{"compound": "amorphous In-Ga-Zn-O (In:Ga:Zn = 2:1:3)", "system": "In atom (bonded to 6 O; 2.67 Å from the defect) at interstitial H (charge -1; as a hydroxyl; nearest metals Ga at 2.3 Å, In at 2.7 Å, Zn at 2.7 Å, In at 2.9 Å and In at 3.0 Å)", "method": "LAK on r2SCAN geometries", "remark": "such values missed their lab check, which had only other elements; a learned potential made the glass; the structure isn't a minimum in HSE06; it may ionize in a larger cell; metals trap two of the electrons, and in HSE06 such forms are almost never as stable as charge +1", "quadrupole coupling C_Q of ¹¹⁵In [MHz]": -316}
{"compound": "amorphous In-Ga-Zn-O (In:Ga:Zn = 4:1:1)", "system": "In atom (bonded to 5 O; to 6 O without the defect; 3.47 Å from the defect) at interstitial H (charge -1; as H on metal; nearest metals In at 1.8 Å, In at 3.1 Å, In at 3.4 Å, In at 3.5 Å and In at 3.5 Å)", "method": "r2SCAN", "remark": "such values missed their lab check, which had only other elements; a learned potential made the glass; usually not the lowest form at this charge", "quadrupole coupling C_Q of ¹¹⁵In [MHz]": 210, "field-gradient asymmetry η": 0.47}